First-principles data

Q: What does DFT-HSE06 give for Rh incorporated on the Zr sublattice (RhZr) in ordered Hf$_{0.5}$Zr$_{0.5}$O$_2$ (space group P2$_1$) (alloy with ordered site occupancies)?
A: The lowest stable charge state is -5 e.

Task: estimate the DFT-HSE06 result for P incorporated on the O sublattice (PO) in ordered Mg$_{0.5}$Zn$_{0.5}$O (space group Pmc2$_1$) (ordered alloy structure, 2a position with a local environment of 2 Mg and 2 Zn, site–neighbour distances averaging 1.98 Å) (remark: not checked against measurements).
Answer: lowest stable charge state -1 e

Task: estimate the r2SCAN+rVV10 with HSE06 band edges result for Au incorporated on the In sublattice (AuIn) in ordered In$_{0.75}$Al$_{0.25}$As (space group P-43m) (alloy with ordered site occupancies) (remark: a charge may not be stable).
Answer: lowest stable charge state -2 e

Task: estimate the DFT-HSE06 result for C incorporated on the Pb sublattice (CPb) in rock-salt lead(II) selenide (space group Fm-3m) (remark: a lower state may be missing; a further charge may be stable; this method missed its lab check).
Answer: lowest stable charge state 0.00 e

Q: What does DFT-HSE06 give for Cd incorporated on the Si sublattice (CdSi) in silicon carbodiimide nitride (Si$_2$CN$_4$) (space group Aea2) (remark: a further charge may be stable; the carriers may be the host's own; a charge may not be stable)?
A: The lowest stable charge state is -4 e.

Q: What does r2SCAN+rVV10 with HSE06 band edges give for interstitial P in MgZnSe2 (space group P-4m2) (an ordered alloy) (remark: a lower state may be missing; a further charge may be stable)?
A: The lowest stable charge state is -1 e.

Task: estimate the DD-RSH-CAM result for interstitial Si in MgZn3Se4 (space group P-43m) (an ordered alloy) (remark: a lower state may be missing; a charge may not be stable; this method missed its lab check).
Answer: lowest stable charge state -2 e

Task: estimate the DFT-HSE06 result for Cd incorporated on the Ge sublattice (CdGe) in α-germanium monoselenide (remark: a charge may not be stable).
Answer: lowest stable charge state -2 e